Calculated properties

FeNi5 (Cmmm) / LDA / near-Fermi-level density of states (DOS, window half-width ≈ 0.2 eV): 1.000 states/eV per atom / spin polarization P close to the Fermi level: -66.41 % / maximum site-projected spin moment: 2.659 μB
tetragonal CrMnV4 (P4/mmm, tetragonal), under biaxial strain of +1.2% in the (100) plane / TASK / near-Fermi-level density of states (DOS, window half-width ≈ 0.2 eV): 0.782 states/eV per atom
tetragonal Ag2CuSe4Sn (I-4, tetragonal) / HSE06 / near-Fermi-level density of states (DOS, window half-width ≈ 0.2 eV): 0.514 states/eV per atom
monoclinic Ag3Ta5 (C2/m, monoclinic), under biaxial strain of -0.8% in the (010) plane / r2SCAN / near-Fermi-level density of states (DOS, window half-width ≈ 0.2 eV): 0.802 states/eV per atom / strain energy per atom: 2.102 meV per atom / average in-plane normal stress (+ tensile, − compressive): -2.428 GPa
NiAs-type AlP, under biaxial strain of -2.25% in the (11-20) plane / r2SCAN / near-Fermi-level density of states (DOS, window half-width ≈ 0.2 eV): 0.097 states/eV per atom / strain energy per atom: 12.19 meV per atom / average in-plane normal stress (+ tensile, − compressive): -5.484 GPa
W2N (P42/mnm), on the lattice of Ti2N / r2SCAN / near-Fermi-level density of states (DOS, window half-width ≈ 0.2 eV): 0.474 states/eV per atom
orthorhombic NbSi2Ti3 (Fmm2, orthorhombic) / LDA (remark: doubtful: the average over energy may be far from the value at the Fermi level itself, and can even change the other way) / near-Fermi-level density of states (DOS, window half-width ≈ 0.2 eV): 0.568 states/eV per atom
orthorhombic Au3Fe2Ir2Pt (Pmmm, orthorhombic) / PBEsol / near-Fermi-level density of states (DOS, window half-width ≈ 0.2 eV): 1.014 states/eV per atom / spin polarization P close to the Fermi level: -49.13 % / maximum site-projected spin moment: 3.150 μB
tetragonal CrPt4 (I4/m, tetragonal), constrained to the CrRh4 lattice / LDA / near-Fermi-level density of states (DOS, window half-width ≈ 0.2 eV): 1.102 states/eV per atom
Nb3W3Mo2 (Cmm2), +3% uniaxial strain along [100] / BEEF-vdW / near-Fermi-level density of states (DOS, window half-width ≈ 0.2 eV): 0.602 states/eV per atom
Rb2Sc2Sb2S (I4/mmm), on the lattice of Rb2Sc2Bi2S / HSE06 / near-Fermi-level density of states (DOS, window half-width ≈ 0.2 eV): 0.131 states/eV per atom
YTiPd6 (Pmm2) / PBEsol / near-Fermi-level density of states (DOS, window half-width ≈ 0.2 eV): 0.394 states/eV per atom / G_VRH: 55.85 GPa / Young's modulus E in the Hill approximation: 150.6 GPa / Poisson's ratio (Voigt–Reuss–Hill average): 0.349 / longitudinal wave speed c_L in a polycrystal: 4.848 km/s / aggregate shear-wave velocity V_S: 2.337 km/s
orthorhombic Gd2NiO5Sr (Immm, orthorhombic), constrained to the BaGd2NiO5 lattice / PBEsol / near-Fermi-level density of states (DOS, window half-width ≈ 0.2 eV): 0.291 states/eV per atom / spin polarization P close to the Fermi level: -62.08 % / maximum site-projected spin moment: 6.771 μB
hcp Cd, at p = 3 GPa / PBEsol / near-Fermi-level density of states (DOS, window half-width ≈ 0.2 eV): 0.252 states/eV per atom
tetragonal Ag2Sc3 (I4/mmm, tetragonal) / PBEsol+SOC / near-Fermi-level density of states (DOS, window half-width ≈ 0.2 eV): 1.269 states/eV per atom
hexagonal AuIn2Ni3 (P6/mmm, hexagonal), -2.4% (0001) biaxial strain, out-of-plane dimension fixed / r2SCAN / near-Fermi-level density of states (DOS, window half-width ≈ 0.2 eV): 0.745 states/eV per atom / strain energy per atom: 20.43 meV per atom / average in-plane normal stress (+ tensile, − compressive): -8.712 GPa
Nb2Mo2CN3 (P3m1), +1.2% uniaxial strain along [0001] / PBEsol / near-Fermi-level density of states (DOS, window half-width ≈ 0.2 eV): 0.375 states/eV per atom / strain energy per atom: 2.662 meV per atom / uniaxial stress (tension positive): 7.309 GPa
tetragonal O6RuScSr2 (P4/mmm, tetragonal) / MVS / near-Fermi-level density of states (DOS, window half-width ≈ 0.2 eV): 0.678 states/eV per atom
CsRbCu4As2 (Pmm2) / r2SCAN / near-Fermi-level density of states (DOS, window half-width ≈ 0.2 eV): 0.134 states/eV per atom
hexagonal CuSiTa (P63/mmc, hexagonal), constrained to the HfCuSi lattice / HSE12s / near-Fermi-level density of states (DOS, window half-width ≈ 0.2 eV): 0.341 states/eV per atom
tetragonal Pt8Zr (I4/mmm, tetragonal) / PBEsol / near-Fermi-level density of states (DOS, window half-width ≈ 0.2 eV): 0.911 states/eV per atom
monoclinic MoTaW4 (C2/m, monoclinic) / r2SCAN / near-Fermi-level density of states (DOS, window half-width ≈ 0.2 eV): 0.371 states/eV per atom
orthorhombic As6Hf2Mo (C222, orthorhombic), constrained to the Nb2MoAs6 lattice / mBEEF / near-Fermi-level density of states (DOS, window half-width ≈ 0.2 eV): 0.601 states/eV per atom
Ba2FeTaO6 (P4/mmm), +0.8% biaxial strain in the (001) plane / r2SCAN (remark: not the ground state) / near-Fermi-level density of states (DOS, window half-width ≈ 0.2 eV): 0.143 states/eV per atom / spin polarization P close to the Fermi level: -69.09 % / maximum site-projected spin moment: 4.017 μB / strain energy per atom: 1.629 meV per atom / average in-plane normal stress (+ tensile, − compressive): 2.406 GPa
monoclinic IrSnTe4 (P2/m, monoclinic) / LDA / near-Fermi-level density of states (DOS, window half-width ≈ 0.2 eV): 0.396 states/eV per atom / G_VRH: 32.40 GPa / Young's modulus E in the Hill approximation: 83.65 GPa / Poisson's ratio (Voigt–Reuss–Hill average): 0.291 / longitudinal wave speed c_L in a polycrystal: 3.574 km/s / aggregate shear-wave velocity V_S: 1.940 km/s
monoclinic PdPtTi2 (Pm, monoclinic), constrained to the NiPdTi2 lattice / vdW-DF-cx / near-Fermi-level density of states (DOS, window half-width ≈ 0.2 eV): 0.935 states/eV per atom / mean Fermi velocity ⟨v_F⟩: 3.171 10⁵ m/s
tetragonal Pd6TaZn (P4/mmm, tetragonal), at p = 6 GPa / PBEsol (remark: doubtful) / near-Fermi-level density of states (DOS, window half-width ≈ 0.2 eV): 0.418 states/eV per atom
MoPt2Se3Te3 (Cm) / rev-vdW-DF2 / near-Fermi-level density of states (DOS, window half-width ≈ 0.2 eV): 0.556 states/eV per atom / spin polarization P close to the Fermi level: -2.58 % / maximum site-projected spin moment: 0.766 μB
trigonal AlBiGaN (P3m1, trigonal), constrained to the GaAlNSb lattice / r2SCAN / near-Fermi-level density of states (DOS, window half-width ≈ 0.2 eV): 0.365 states/eV per atom / mean Fermi velocity ⟨v_F⟩: 5.196 10⁵ m/s
monoclinic In2KO2Tl (Cm, monoclinic) / TPSS / near-Fermi-level density of states (DOS, window half-width ≈ 0.2 eV): 0.118 states/eV per atom
Ga2GeN (P63/mmc), at 9 GPa / LDA (VWN) / near-Fermi-level density of states (DOS, window half-width ≈ 0.2 eV): 0.331 states/eV per atom
CaCoCuSi2 (I-4m2) / WC / near-Fermi-level density of states (DOS, window half-width ≈ 0.2 eV): 0.651 states/eV per atom